Calculated properties

With HSE06 hybrid DFT, we obtain for an added Sb atom (bonded to 3 C at 2.14 to 2.19 Å; 0.3 Å into the 4H-SiC from the interface at the Si face (0001) of 4H-SiC) at a Si dangling bond (backed by three C) with Sb in place of the Si (charge 0; 0.3 Å into the 4H-SiC from the interface at the Si face (0001) of 4H-SiC) in a stack of SiO$_{2}$/4H-SiC (polar faces) (remark: one small model of the interface) a ground-state IAO charge of Sb of 0.84 e.
With PBEsol on r²SCAN geometries, we obtain for an extra Ir atom in densified amorphous SiO2 (mean over cells' lowest sites) (remark: not checked against measurements; the glass is a bond-switching model) an E(2+/3+) - E$_{VBM}$ of 0.24 eV, an E(+/2+) - E$_{VBM}$ of 1.38 eV, an E(0/+) - E$_{VBM}$ of 2.00 eV and an E(−/0) - E$_{VBM}$ of 3.10 eV.
Calculations on polar orthorhombic (Pca21) ZrO2 with Mg on 3.12% of the cation sites, compensating vacancies on 1.56% of the O sites and uncompensated vacancies on 3.12% of the O sites (stress-free, one quasi-random Zr31MgO61 cell, uniform polarization reversal through the tetragonal structure) with r2SCAN meta-GGA (remark: not checked against measurements) yield an energy barrier for polarization reversal of 41.3 meV per formula unit, an energy of the switched state relative to the initial state, with the dopant sites unchanged of 19.2 meV per formula unit and a half of the polarisation reversal 2P_s along the c-axis of 47.7 μC/cm².
With r2SCAN meta-GGA, we obtain for an O atom (bonded to 2 In and 2 Zn; 2.64 Å from the defect) at an O vacancy (charge +2; the missing O was bonded to 1 In and 3 Zn; nearest metals In at 1.9 Å, Zn at 2.2 Å, Zn at 2.6 Å, Zn at 3.0 Å and Zn at 3.3 Å) in a-InZnO (In:Zn = 1:1) (remark: such values missed their lab check; a learned potential made the glass; includes a lasting rearrangement of the glass; the sign means little, as η is near 1) a NQCC C_Q for ¹⁷O of -1.98 MHz and an electric field gradient asymmetry parameter of 0.93.
Calculations on Ga on Si's site next to O on C's site in 4H-SiC in P63mc (in its lowest form at each charge) with HSE06 hybrid DFT (remark: not checked against measurements) yield a (0/-1) charge transition level above the VBM at -1.5% hydrostatic volume change of 2.974 eV, a (0/-1) charge transition level above the VBM at +1.5% hydrostatic volume change of 2.897 eV, an ε(0/-1) − E$_{VBM}$ at +2% biaxial (001) strain of 2.804 eV, a (0/-1) charge transition level above the VBM at -1% strain under uniaxial stress along [100], most favorable defect orientation of 2.797 eV and a (0/-1) charge transition level above the VBM at +1% strain under uniaxial stress along [100], most favorable defect orientation of 2.851 eV.
With PBEsol ΔSCF on r²SCAN+rVV10 geometries, we obtain for a surface Al atom (bonded to 3 N, and to C of the adsorbate; 0.1 Å above the adsorbate-free surface's top heavy atom) beside intact adsorbed AlEt3 on clean AlN(10$\bar{1}$0) slab (coverage 1.08 per nm²) (remark: its lab check passed, but had no case like this; partly dissociated, with a bond stretched by over 18%; its calibration, in a metal, may not carry over; at best metastable, as a reacted form is lower) a binding energy E$_{b}$ of the aluminum 2p3/2 level with respect to the vacuum level of the surface without adsorbates (calibrated to one measured line) of 78.02 eV.
Calculations on the etch step (*O)SiF3 + F(g) → *O• + SiF4(g) (F• breaking the last Si-O back bond, from the Si side; once the site has reacted with 1 HF) on amorphous SiO2 with 4.1 F per nm² (at a site where one Si atom starts bonded to F at 1.56, F at 1.56, F at 1.57, O at 1.60 Å, 1.45 nm² cell) with HSE06-D3(BJ)//r²SCAN+rVV10 with a CCSD(T) cluster correction (remark: this method missed its lab check on barriers; one patch of a glass that a learned potential made; one site of one small amorphous model; semilocal DFT tends to lower or remove radicals' barriers; the surface is metastable, as it has a lower form) yield an energy barrier from the adsorbed state of 0.08 eV, a saddle-point energy relative to the separated reactants of 0.25 eV, a transition-state energy relative to the adsorbed products of 0.99 eV and a max_(i<j) (E$_{j}$ − E$_{i}$) along the reaction path, including desorption of 0.25 eV.
With ωB97M-V//ωB97X-D3(BJ), we obtain for gaseous Cr(CO)4(SMe2)⁻ (anion of: tetracarbonyl(dimethyl sulfide)chromium) a spin multiplicity of the ground state of 2.
With HSE06 hybrid DFT, we obtain for interstitial Cu in diamond cubic Si in Fd-3m (charge 0, spin 1/2, about Td symmetry, nucleus: Si with 4 Si at 2.36 Å, 7.09 Å from the atom with the most spin, mean of 12 alike) (remark: probably depends on the cell's size; the isotropic part lacks core polarization) an isotropic part of the ²⁹Si hyperfine tensor of -2.16 MHz and an axial component b of the ²⁹Si hyperfine tensor (A∥ = a + 2b) of -0.21 MHz.
Calculations on an O atom (bonded to 1 In, 1 Ga and 1 Zn; 2.69 Å from the defect) at an O vacancy with one H 2.2 Å away (charge -1; as H on metal; the missing O was bonded to 1 Ga and 2 Zn; the metals nearest to the vacant site are In at 1.6 Å, In at 1.8 Å, Ga at 2.5 Å, Zn at 2.6 Å and Zn at 3.2 Å) in In-Ga-Zn oxide (amorphous, 2:1:3 metal atomic ratio) with r2SCAN meta-GGA (remark: such values missed their lab check; a learned potential made the glass; the structure isn't a minimum in HSE06; metals trap two of the electrons, and in HSE06 such forms are almost never as stable as charge +1; includes a lasting rearrangement of the glass) yield a NQCC C_Q for ¹⁷O of 3.65 MHz and an electric field gradient asymmetry parameter of 0.26.
Calculations on CH$_{3}$OH* dissociation into CH$_{2}$OH* + H* on the Rh(211) surface at an acac coverage of 1.7 nm⁻² (1.78 nm² cell, acac: acetylacetonate) with r²SCAN+rVV10//rev-vdW-DF2 (remark: the same calculation in rev-vdW-DF2 missed its lab check on clean surfaces' barriers; the barrier may be too high, as the path starts above the reactants' lowest state; the slab's lower magnetic state isn't used) yield a forward barrier E$_{a}$,fwd, referenced to the adsorbed reactant of 0.76 eV and an E$_{a}$,rev (from separately adsorbed products) of 0.95 eV.
Calculations on a substrate-free HfO$_{2}$ film with a thickness of 6 cation layers, cut parallel to the (100) plane of the polar Pca21 crystal (polar axis c, 1×2 cell, bare, doped with 2 Sm for Hf and 1 O vacancy per 51 Å² cell, dopants in the outermost cation layer) with one-shot HSE06 on r²SCAN+rVV10 orbitals and geometries (remark: the same calculation in r2SCAN+rVV10 missed its lab check; the doped film is only metastable; the doped film is only metastable with the dopants in the middle; includes a rearrangement of a face with the dopants in the middle) yield a Sm segregation energy relative to the central layer of the film, negative for favorable segregation of -0.728 eV per Sm.
Calculations on O$_{2}$Zr in P2$_{1}$/c (baddeleyite structure, axes a < b < c, β = 99°, in tension along [100], other stresses relaxed) with r2SCAN meta-GGA yield a lateral strain normal to both the tensile axis and [010] at 1% elongation of -0.1 %, a lateral strain normal to both the tensile axis and [010] at 2.5% elongation of -0.3 %, a lateral strain normal to both the tensile axis and [010] at 5% elongation of -0.9 %, a lateral strain normal to both the tensile axis and [010] at 7.5% elongation of -1.6 %, a lateral strain normal to both the tensile axis and [010] at 8.8% elongation of -1.9 % and a lateral strain normal to both the tensile axis and [010] at 10% elongation of -2.3 %.
Calculations on diffusion of interstitial F in AlNTi$_{2}$ in P6$_{3}$/mmc with PBEsol on rescaled r²SCAN geometries (remark: not checked against measurements) yield a migration barrier for 3D diffusion without ZPE correction of 5.32 eV and a migration energy E$_{m}$ for three-dimensional diffusion including r2SCAN ZPE of 5.34 eV.
With r2SCAN meta-GGA, we obtain for a Ga atom (with a share of the trapped electrons; neighbours O at 1.92, 1.98 and 2.09 Å; nearest metal Zn at 2.47 Å; 3.84 Å from the defect) at interstitial H (charge -1; as a hydroxyl; nearest metals Ga at 2.5 Å, Zn at 2.6 Å, Ga at 2.7 Å, Zn at 2.8 Å and Ga at 3.0 Å) in a-GaZnO (Ga:Zn = 5:1) (remark: a learned potential made the glass; metals trap two of the electrons) a defect-induced increase in the s-electron population of the atom's sphere of 0.23.
Calculations on the Y$_{Hf}$–Si$_{Hf}$ complex in monoclinic HfO$_{2}$ in P2$_{1}$/c (charge 0, spin 1/2, about C1 symmetry) with PBEsol on HSE06 geometries (remark: a lower, rearranged state exists) yield a total net spin on hafnium atoms of -0.01 electrons, a total net spin on oxygen atoms of 1.01 electrons, a total net spin on silicon atoms of 0.00 electrons and a total net spin on yttrium atoms of 0.01 electrons.
Calculations on TiI4* → TiI3* + I* on Si-terminated C54-TiSi2(111) with preadsorbed CH3 at 8.8 nm⁻² (A = 1.36 nm²) with harmonic transition-state theory on optB88-vdW//rev-vdW-DF2 (remark: the same calculation in rev-vdW-DF2 missed its lab check on clean surfaces' barriers; the surface itself rearranges; the layer rearranges into a higher form than its reference, and a lower one may exist; may include a further rebuilding of the surface; may be too fast, as any rise to the separated fragments isn't counted) yield a log10 k$_{f}$(200 °C) in s⁻¹ of -4.7, a log10 k$_{f}$(300 °C) in s⁻¹ of -1.8, a log10 k$_{f}$(400 °C) in s⁻¹ of 0.3 and a log10 of the reactive uptake coefficient at 300 °C, excluding site blocking by the layer of -12.3.
Calculations on interstitial O near the Si(001)/HfO$_{2}$ interface (0.6 Å into the Si from interface 2, the lower (001) face of Si against HfO2, bonded to 2 Si at charge +2, bonded to 2 Si at charge 0) with TASK (remark: one site in one model; a metastable level in HSE06; the same calculation in HSE06 missed its lab check) yield a trap energy E$_{T}$ − E$_{V}$ for the +2/+1 transition, referenced to the Si valence band of 0.97 eV.
Calculations on a Ga atom (bonded to 5 O at 1.82 to 2.22 Å) in amorphous In-Ga oxide (In:Ga = 3:1) (defect-free, quenched sample 7) with LAK on r²SCAN geometries (remark: such values missed their lab check; a learned potential made the glass) yield a ⁷¹Ga QCC (C_Q) of 16.3 MHz.
Calculations on cubic SrTiO$_{3}$ (Pm-3m) with Ge at 3.7% of the Ti positions and a dopant density of 6.2 × 10²⁰ /cm³ (periodic array of neutral dopants, at the undoped r2SCAN lattice, no spin-orbit coupling) with LAK on r²SCAN geometries (remark: not checked against measurements) yield an Ω$_{cell}$ × rms electron–dopant matrix element M$_{kk}$′ for k and k′ 0.54 Å⁻¹ apart at 0.04 eV from the band edge of 42 eV Å³.
Calculations on the reaction Ru(CO)5* → Ru(CO)4* + CO* on Ru(0001) precovered with 5.0 O per nm² (1.59 nm² cell) with r²SCAN+rVV10//rev-vdW-DF2 (remark: the same calculation in rev-vdW-DF2 missed its lab check on clean surfaces' barriers; a ligand is bound by another atom than usual; an adsorbed state may be short-lived) yield a forward barrier E$_{a}$,fwd, referenced to the adsorbed reactant of 0.03 eV.
With optB88-vdW//rev-vdW-DF2, we obtain for HCHO adsorbed on Ir(111) precovered with 1.9 (EtCp) per nm² (1.61 nm² cell) (remark: the same calculation in rev-vdW-DF2 missed its lab check on clean surfaces; an adsorbed state may be short-lived; the clean surface's cell may differ in width) an E$_{ads}$ − E$_{ads}$(clean surface), positive if weaker of 0.05 eV.
With HSE06 hybrid DFT, we obtain for Cd$_{Al}$ in corundum (Al$_{2}$O$_{3}$) (charge 0, spin 1/2, about C1 symmetry, nucleus: Cd with 6 O at 2.03 to 2.23 Å, part of the defect, 2.18 Å from the atom with the most spin) (remark: the isotropic part lacks core polarization) an A$_{iso}$(¹¹¹Cd) of 433 MHz and a b(¹¹¹Cd) [A∥ = a + 2b] of -67.0 MHz.
With HSE06 hybrid DFT, we obtain for a Si atom (bonded to 1 O at 1.64 Å and 2 Si at 2.33 to 2.34 Å; 0.0 Å from the defect's centre; 0.5 Å into the Si from the Si/SiO2 interface at the channel's lower face) at a Si dangling bond (backed by two Si and one O) (charge 0; spin moment 1 μB; 0.5 Å into the Si from the Si/SiO2 interface at the channel's lower face) in a stack of ZrO$_{2}$ on Si(001) with an interfacial SiO$_{2}$ layer (remark: one small model of the interface) a ground-state IAO charge of Si of 0.53 e.
Calculations on the reaction PH3(g) → PH2* + H* (dissociative adsorption; PH2 goes to the Al atom and H to the As atom) at two bonded surface atoms (bare Al and bare As) on clean (110)-oriented GaAs surface (1.35 nm² cell) with r²SCAN+rVV10 yield a net Bader charge of the reacting As atom at the saddle point of -0.90 e, a net Bader charge of the reacting Al atom at the saddle point of 2.09 e, a net Bader charge of the reacting P atom at the saddle point of 0.51 e and a net Bader charge of the reacting H atom at the saddle point of 0.02 e.
With ωB97M-V/SMD//B3LYP-D4 with no outer waters, we obtain for the aqueous conversion of [In(C6H18N4)(H2O)2]³⁺ (distorted octahedral, singlet, ligand bound by 4 amine N) to [In(C6H19N4)(OH)(H2O)2]³⁺ (octahedral, singlet, ligand bound by 3 amine N, protonated at amine N) (balanced by liquid water; ligand, in any protonation state: triethylenetetramine) (remark: not checked against measurements) a standard Gibbs energy change (ΔG°, 25 °C) of 10.6 kJ mol⁻¹.
With RPBE ΔSCF on r²SCAN+rVV10 geometries, we obtain for an O atom (in C4MoO4; bonded to C) of reacted Mo(CO)6 (split into C4MoO4 (on Ti), C (on Ti), O (on Ti) and CO (on Ti)) on bare Ti(0001) (coverage 0.84 per nm²) (remark: its lab check passed, but had no case like this; other products may be lower; a charge-transfer final state, so the main line may lie higher) a BE(O 1s) relative to the Fermi edge with single-line experimental calibration of 531.95 eV.
With PW6B95-D3(BJ)//ωB97X-D3(BJ), we obtain for the vapor-phase conversion of Ti(CH$_{3}$)Cl$_{3}$ and CH$_{3}$ into Ti(CH$_{3}$)Cl$_{2}$ and CH$_{3}$Cl by an abstraction mechanism (remark: the same calculation in ωB97M-V missed its lab check on activation energies) an activation enthalpy at 298 K relative to the separated reactants on the doublet surface of 47.0 kJ mol⁻¹.
With RPBE//rev-vdW-DF2, we obtain for SiI$_{2}$OCH(CH$_{3}$)$_{2}$* dissociation into CH$_{3}$CH(CH$_{3}$)O* and SiI$_{2}$* on the Si/Ti-terminated Ti$_{5}$Si$_{3}$(0001) surface (remark: not checked against measurements; the program warned about an electronic state) a ΔE$_{rxn}$ (species adsorbed separately) of -0.90 eV.
With rev-vdW-DF2//r²SCAN+rVV10, we obtain for the etch step *GaF2 + *O + HF(g) + H2O(g) → *GaF2-F + *O-H + H2O(g) (HF splitting its H-F bond over GaF2 and O, with H2O as the proton's relay) on fluorinated β-Ga$_{2}$O$_{3}$(010) with 2.9 terminal and 8.7 bridging F per nm² (at a site with one Ga that starts bonded to F at 1.75, F at 1.99, O at 1.87, O at 1.87 and O at 2.05 Å, 1.37 nm² cell) (remark: not checked against measurements; a barrierless path may exist; a higher saddle may lie on the way; the product is barely a minimum; the surface is metastable, as it has a lower form) a backward activation energy E$_{a}$,b (adsorbed products as reference) of -0.01 eV.
Calculations on a surface Ti atom (bonded to 5 N, and to O of the adsorbate; 0.1 Å above the adsorbate-free surface's top heavy atom; one of 2 alike) beside intact adsorbed SO2 on clean TiN(100) slab (coverage 0.86 per nm²) with r²SCAN+rVV10 yield a shortest Ti-N bond distance of 2.09 angstrom, a max. Ti-N bond distance of 2.20 angstrom and an interatomic distance of the Ti-O bond (substrate to adsorbate) of 2.03 angstrom.
Calculations on cubic SrTiO3 (Pm-3m) with Hf on 6.25% of the Ti sites (1.0×10²¹ cm⁻³) (periodic array of neutral dopants, at the undoped r2SCAN lattice, no spin-orbit coupling) with HSE06 on r²SCAN geometries (remark: not checked against measurements; forms that distort the whole host were lower) yield an Ω$_{cell}$ × rms electron–dopant matrix element M$_{kk}$′ for k and k′ 0.80 Å⁻¹ apart at 0.09 eV from the band edge of 75 eV Å³.